{"formula": "amorphous Si3N4 surface with 4.3 NH2 nm⁻² and 4.3 NH nm⁻²", "case": "reaction C2H2N3* + H2O → triazole + OH* at a full inhibitor layer of 1,2,4-triazole (bound by triazole + NH2* → C2H2N3* + NH3; 3.4 per nm²), in-plane cell area 1.16 nm²", "xc": "HSE06-D3(BJ)//r2SCAN+rVV10", "remark": "r2SCAN+rVV10 missed its lab check on layers' densities and losses; a higher saddle may lie on the way; a lower path may exist; its edge-sharing tetrahedra may be unusually reactive; one patch of a glass that a learned potential made; the slab has a lower form", "activation barrier (from the adsorbed state) [eV]": 2.43, "transition-state energy (relative to the separated reactants) [eV]": 1.75}
{"formula": "methylated amorphous SiO2 (a model of SiOCH), with 2.8 Si-CH3 and 1.4 OH per nm², carrying the product of O-H* + Ru(EtCp)(NC4H4) → O-Ru(EtCp)* + pyrrole", "case": "reaction Ru(EtCp)* + H2 → RuH* + EtCpH, in-plane cell area 1.45 nm²", "xc": "r2SCAN+rVV10", "remark": "not checked against measurements; from a constrained structure, not a true saddle; one patch of a glass that a learned potential made; the adsorbed and transition states count from slightly different forms of the surface; the reference surface relaxed to a lower form; the slab may have a lower form", "activation barrier (from the adsorbed state) [eV]": 1.09}
{"formula": "F-terminated amorphous HfO2 (6.7 F nm⁻²)", "case": "reaction F* + MoOCl4 → Cl* + MoOFCl3, in-plane cell area 1.19 nm²", "xc": "rev-vdW-DF2//r2SCAN+rVV10", "remark": "r2SCAN+rVV10 missed its lab check on barriers; one patch of a glass that a learned potential made; the slab has a lower form", "activation barrier (from the adsorbed state) [eV]": 1.05, "transition-state energy (relative to the separated reactants) [eV]": -0.23}
{"formula": "Si(100)-(2×1) with one Si–NH2 and one Si–H per dimer and all Si–NH2 sites along the same edge of the row", "case": "reaction Si-H* + Ru(EtCp)2 → Si-Ru(EtCp)* + EtCpH (Ru(EtCp)2 = bis(ethylcyclopentadienyl)ruthenium) at a full inhibitor layer of butanethiol (bound by BuSH + NH2* → C4H9S* + NH3; 3.4 per nm²), less one molecule per cell,, in-plane cell area 1.18 nm²", "xc": "HSE06-D3(BJ)//r2SCAN+rVV10", "remark": "not checked against measurements; a spectator ligand has slipped on or left its metal; an unconfirmed saddle; crowded by its periodic images", "activation barrier (from the adsorbed state) [eV]": 2.53}
{"formula": "bare W(110)", "case": "reaction WF6 → WF5* + F* at a full inhibitor layer of acetic acid (bound by AcOH → C2H3O2* + ½ H2; 7.4 per nm²), less one molecule per cell,, 1.48 nm² cell", "xc": "r2SCAN+rVV10", "remark": "not checked against measurements; from a constrained structure, not a true saddle; the adsorbed precursor is ionized, so this holds only at about one per cell; the inhibitors move aside, over an unknown barrier", "activation barrier (from the adsorbed state) [eV]": 2.05}
{"formula": "TiN (100), bare", "case": "reaction RuCpEt(CO)2 → Ru(C5H5)(CO)2* + Et* (RuCpEt(CO)2 = dicarbonyl(cyclopentadienyl)(ethyl)ruthenium), in-plane cell area 1.16 nm²", "xc": "r2SCAN+rVV10", "remark": "this method missed its lab check on barriers; a structure isn't fully relaxed", "activation barrier (from the adsorbed state) [eV]": 1.43, "transition-state energy (relative to the separated reactants) [eV]": -0.33}
{"formula": "bare copper(111)", "case": "reaction Ru(C6H6)(chd) → Ru(chd)* + C6H6* (Ru(C6H6)(chd) = (benzene)(1,3-cyclohexadiene)ruthenium), in-plane cell area 0.88 nm²", "xc": "RPBE//r2SCAN+rVV10", "remark": "r2SCAN+rVV10 missed its lab check on barriers; from a constrained structure, not a true saddle", "activation barrier (from the adsorbed state) [eV]": 2.07, "transition-state energy (relative to the separated reactants) [eV]": 2.62}
{"formula": "amorphous MoO3 slab with a surface OH density of 4.1 per nm², modeling the native oxide on molybdenum", "case": "reaction O-H* + Hf(MeCp)2Me2 → O-Hf(MeCp)2Me* + CH4 (Hf(MeCp)2Me2 = dimethylbis(methylcyclopentadienyl)hafnium), in-plane cell area 1.46 nm²", "xc": "rev-vdW-DF2//r2SCAN+rVV10", "remark": "r2SCAN+rVV10 missed its lab check on barriers; from a constrained structure, not a true saddle; one patch of a glass that a learned potential made", "activation barrier (from the adsorbed state) [eV]": 0.35, "transition-state energy (relative to the separated reactants) [eV]": -0.45}
{"formula": "Ge(100)-2×1:H, with a single H on every dimer atom", "case": "reaction PH2(tBu) → PH(tBu)* + H* (PH2(tBu) = (tert-butyl)phosphine), in-plane cell area 1.28 nm²", "xc": "HSE06-D3(BJ)//r2SCAN+rVV10", "remark": "r2SCAN+rVV10 missed its lab check on barriers", "activation barrier (from the adsorbed state) [eV]": 1.08, "transition-state energy (relative to the separated reactants) [eV]": 0.61}
{"formula": "AlN(0001), with NH2 on three in four of the top Al atoms and NH3 on the rest, carrying the product of N-H* + MoCp2H2 → N-MoH2(C5H5)* + CpH", "case": "reaction MoH2(C5H5)* + H2 → MoH3* + CpH, in-plane cell area 1.00 nm²", "xc": "rev-vdW-DF2//r2SCAN+rVV10", "remark": "not checked against measurements; a higher saddle may lie on the way; a spin crossing wasn't calculated; the polar slab has an unscreened field; the precursor's own reaction is doubtful", "activation barrier (from the adsorbed state) [eV]": 1.22, "transition-state energy (relative to the separated reactants) [eV]": 1.14}
{"formula": "a-Al2O3 slab with 7.2 surface OH per nm²", "case": "reaction C4H11O3Si* + H2 → Si(nBu)(OH)3 + H* at a full inhibitor layer of butyltrihydroxysilane (bound by Si(nBu)(OH)3 + OH* → SiC4H11O3* + H2O; 3.6 per nm²), in-plane cell area 1.11 nm²", "xc": "ωB97M-V//r2SCAN+rVV10", "remark": "r2SCAN+rVV10 missed its lab check on layers' densities and losses; one patch of a glass that a learned potential made; the slab has a lower form", "activation barrier (from the adsorbed state) [eV]": 2.38, "transition-state energy (relative to the separated reactants) [eV]": 2.34, "reaction energy (from the separated reactants to the adsorbed products) [eV]": 1.76, "reaction energy (from the separated reactants to the separated products) [eV]": 2.95, "desorption energy of the gaseous product [eV]": 1.19}
{"formula": "amorphous Ta2O5 with 4.7 OH per nm²", "case": "reaction O-H* + Ru(cymene)(chd) → O-Ru(cymene)(chd·H)* (Ru(cymene)(chd) = (1,3-cyclohexadiene)(p-cymene)ruthenium), 1.27 nm² cell", "xc": "r2SCAN+rVV10", "remark": "this method missed its lab check on barriers; a lower path may exist; one patch of a glass that a learned potential made; the slab has a lower form", "activation barrier (from the adsorbed state) [eV]": 0.97, "transition-state energy (relative to the separated reactants) [eV]": -0.53}
{"formula": "Si0.5Ge0.5(100)-(2×1):Cl (1 Cl per dimer atom)", "case": "reaction SiCl4 → SiCl3* + Cl* (opening one of the surface's Si-Ge bonds), in-plane cell area 1.22 nm²", "xc": "optB88-vdW//r2SCAN+rVV10", "remark": "r2SCAN+rVV10 missed its lab check on barriers; one random arrangement of the alloy", "activation barrier (from the adsorbed state) [eV]": 2.80, "transition-state energy (relative to the separated reactants) [eV]": 2.41}
{"formula": "O-MoOF3*-bearing hydroxylated monoclinic ZrO2(-111) (4.5 bridging OH per nm²), from O-H* + MoOF4 → O-MoOF3* + HF", "case": "reaction MoOF3* + H2 → MoHOF2* + HF, in-plane cell area 1.33 nm²", "xc": "rev-vdW-DF2//r2SCAN+rVV10", "remark": "not checked against measurements; includes a rearrangement of the surface; the saddle may be that of another motion", "activation barrier (from the adsorbed state) [eV]": 1.23}
{"formula": "4H-SiC(0001) surface with one OH group bonded to each topmost Si", "case": "reaction O-H* + Hf(OtBu)4 → O-Hf(OtBu)3* + tBuOH (Hf(OtBu)4 = tetrakis(tert-butoxo)hafnium), in-plane cell area 1.80 nm²", "xc": "HSE06-D3(BJ)//r2SCAN+rVV10", "remark": "r2SCAN+rVV10 missed its lab check on barriers; on the hexagonally stacked one of this polytype's two terraces", "activation barrier (from the adsorbed state) [eV]": 0.64, "transition-state energy (relative to the separated reactants) [eV]": -0.25}
{"formula": "TiC (100), bare", "case": "reaction Ru(EtCp)2 → Ru(EtCp)* + EtCp* (Ru(EtCp)2 = bis(ethylcyclopentadienyl)ruthenium), in-plane cell area 1.21 nm²", "xc": "optB88-vdW//r2SCAN+rVV10", "remark": "r2SCAN+rVV10 missed its lab check on barriers; a structure isn't fully relaxed; crowded by its periodic images", "activation barrier (from the adsorbed state) [eV]": 2.01, "transition-state energy (relative to the separated reactants) [eV]": 0.95}